Computed values

NiPtF₆ [R3̄, no. 148], (101̄4) surface plane, outermost layer a half-occupied layer of F, subsurface a half-occupied layer of F and NiPtF₂, from the bulk band edges
functional: r2SCAN+U
ionization potential (IP): 9.21 eV

baddeleyite-type hafnium oxide, Ta–C complex (Ta_{Hf}–C_{O})
functional: HSE06
remark: C_O–Ta_Hf(+7) may not be converged; the host may rearrange around C_O–Ta_Hf(+5); C_O–Ta_Hf(+5) may not be converged
(7+/5+) charge transition level above the VBM: 1.49 eV
(7+/5+) charge transition level below the CBM: 4.20 eV

InTi₄N₃ [P6₃/mmc, no. 194], (101̄0) surface plane, outermost layer In (out of InTi₂N₂), subsurface 2 Ti (out of Ti₄N₂), 2 N (out of InTi₂N₂), InTi₂ (out of InTi₂N₂), Ti₂N₂ (out of Ti₄N₂), Ti₂N₂ (out of InTi₂N₂) and InTi₂N₂
functional: r²SCAN
surface energy γ: 1.84 J m⁻²

BaMoOF₄ [Pbcm, no. 57], (110) surface plane, outermost layer F, subsurface Ba, from the bulk band edges
functional: r2SCAN+U
E_vac − E_CBM: 4.12 eV

BaLaAuSeS₂ [Cmcm, no. 63], Y-for-Ba substitution (Y_{Ba}), in the growth limit that most favours this defect
functional: r2SCAN+rVV10 with HSE06 band edges
remark: further charges may be stable
formation energy with the Fermi level at midgap: 1.63 eV

Li6Nb2O7 [P-1], O vacancy, site 2i at 0.0 0.48 0.23
functional: r2SCAN with HSE06 band edges
remark: further charges may be stable; By its imaginary polar vibration the perfect crystal would distort at 0 K, and these numbers are for the undistorted form
unpaired electron number in the q = +2 state: 0.00
unpaired electron number in the q = 0 state: 0.00
unpaired electron number in the q = -1 state: 1

Cu₂CdSnSe₂S₂ [Fmm2, no. 42], Al-for-Sn substitution (Al_{Sn})
functional: r2SCAN with HSE06 band edges
(0/−) charge transition level above the VBM: 0.05 eV
(0/−) charge transition level below the CBM: 0.81 eV

AgHg2GaS4 [I-42m]
functional: r²SCAN
ΔE_f: -0.42 eV per atom

barium magnesium carbonate [R3̄, no. 148], K-for-Ba substitution (K_{Ba})
functional: r2SCAN with HSE06 band edges
remark: further charges may be stable
unpaired electron number in the q = 0 state: 1
unpaired electron number in the q = -1 state: 0.00

TiGeO4 [Cmmm], O vacancy, site 4h at 0.2 0 0.5
functional: r2SCAN with HSE06 band edges
remark: further charges may be stable
(2+/+) charge transition level above the VBM: 2.70 eV
(2+/+) charge transition level below the CBM: 0.20 eV
(+/0) charge transition level above the VBM: 2.79 eV
(+/0) charge transition level below the CBM: 0.10 eV

SrTa4O11 [P6322]
functional: r²SCAN
theoretical smallest same-k valence-to-conduction gap with SOC: 4.03 eV

hexagonal lanthanum oxide, F-for-O substitution (F_{O})
functional: HSE06
(+/−) charge transition level above the VBM: 5.02 eV
(+/−) charge transition level below the CBM: 0.28 eV

thallium tellurite [P2₁/c, no. 14], Pb-for-Tl substitution (Pb_{Tl}), Wyckoff position 4e at (0.0, 0.23, 0.39)
functional: HSE06
(+/−) charge transition level above the VBM: 2.87 eV
(+/−) charge transition level below the CBM: 0.22 eV

Zn2NiO4 [Imma], (110) surface, ending in ZnNiO4 over Zn
functional: r²SCAN
workfunction: 6.42 eV

La₅Si₂P₂ [Cmce, no. 64], (001) surface plane, outermost layer 2 La, subsurface Si
functional: r2SCAN+rVV10
surface energy γ: 0.98 J m⁻²

MgSeO3 [Pnma], F on O's site, site 8d at 0.18 0.08 0.36, in the growth that favours it most
functional: r2SCAN with HSE06 band edges
defect formation energy at the valence band maximum (q = +1): -0.58 eV
defect formation energy at the valence band maximum (q = 0): 1.83 eV
defect formation energy at the valence band maximum (q = -1): 5.48 eV

BaCoOS [Cmcm, no. 63], (130) surface plane, outermost layer Co, subsurface Ba, from the bulk band edges
functional: r²SCAN
E_vac − E_CBM: 2.33 eV

auricupride (Cu₃Au), (100) surface plane, outermost layer CuAu, subsurface 2 Cu
functional: r²SCAN
workfunction: 4.83 eV

Ag₂VF₈ [C2/m, no. 12]
functional: r2SCAN+rVV10
ΔE_f: -2.20 eV per atom

Sn4Te5 [P-3m1], (0001) surface, ending in Te over Sn
functional: r2SCAN+rVV10
workfunction: 5.04 eV

SnS2 [Fd-3m], O on S's site
functional: HSE06
(2+/0) charge transition level above the VBM: 0.36 eV
(2+/0) charge transition level below the CBM: 1.71 eV

CaAgP [P6̄2m, no. 189], (112̄0) surface plane, outermost layer a half-occupied layer of Ag, subsurface 2 Ca
functional: r²SCAN
workfunction: 2.60 eV

ZrO2 [P42/nmc], La on Zr's site, in the growth that favours it most
functional: r2SCAN with HSE06 band edges
formation energy with the Fermi level at midgap: 0.82 eV

silica [P1̄, no. 2], (001) surface plane, outermost layer O, subsurface Si, from the bulk band edges
functional: r²SCAN
E_vac − E_CBM: 4.06 eV
experiment: SiO2 (amorphous): electron affinity = 0.9 eV (298 K)

Zr5Al3C [P63/mcm], (10-11) surface, ending in Zr over C
functional: r²SCAN
workfunction: 3.32 eV

NaLi₃SiO₄ [I4₁/a, no. 88], Tm-for-Na substitution (Tm_{Na}), in the growth limit that most favours this defect
functional: r2SCAN with HSE06 band edges
remark: further charges may be stable
defect formation energy at the valence band maximum (q = +2): -6.50 eV
defect formation energy at the valence band maximum (q = +1): -1.34 eV
defect formation energy at the valence band maximum (q = 0): 4.38 eV

antimony thiophosphate [P1̄, no. 2], Te-for-Sb substitution (Te_{Sb}), 2i site, fractional coordinates 0.14, 0.98, 0.34, growth regime where this defect forms most readily
functional: r2SCAN+rVV10 with HSE06 band edges
formation energy with the Fermi level at midgap: 0.42 eV

Ti₂V₃Fe [R3̄m, no. 166], iron–vanadium anti-site defect pair, charge: 0
functional: r²SCAN
antisite pair formation energy (nearby sites): 0.38 eV

SrAlO(BO3) [Pccn], (110) surface, ending in O over O and Al, from the bulk band edges
functional: r²SCAN
E_vac − E_CBM: 2.47 eV

CaIn₂F₈ [C2/m, no. 12]
functional: r2SCAN with HSE06 band edges
remark: only lower bounds
p-type pinning level above the valence band edge: 1.47 eV

Y₂B₅ [P2₁/c, no. 14], (010) surface plane, outermost layer 2 Y, subsurface B
functional: r²SCAN
mean tensile surface stress (τ_11 + τ_22)/2: 1.2 N/m

SrYF₅ [C2/c, no. 15], Li-for-Sr substitution (Li_{Sr})
functional: r2SCAN with HSE06 band edges
remark: further charges may be stable
(0/−) charge transition level above the VBM: 2.49 eV
(0/−) charge transition level below the CBM: 7.00 eV